{"compound": "tetragonal Co4Ga intermetallic", "space_group": "I4/m", "system": "(101) face, terminated by half a plane of Ga, with Co beneath", "method": "r2SCAN", "work function [eV]": 4.56}